crystal  space group  case  functional  result
LaO9Sc5  Cm, monoclinic  -2.4% uniaxial strain along [010]  r²SCAN  longest La bond length in the first coordination shell 2.583 Å; mean lateral strain ε_lat 0.676 %
Ag2La2O5  C2/m, monoclinic  -1.5% biaxial strain in the (100) plane  r²SCAN  longest La bond length in the first coordination shell 2.770 Å; lattice strain Δd/d_0 of the (100) planes 1.453 %
NaLa2TaO6  P21/c  +2% uniaxial strain along [100]  r²SCAN  longest La bond length in the first coordination shell 2.840 Å; mean lateral strain ε_lat -0.635 %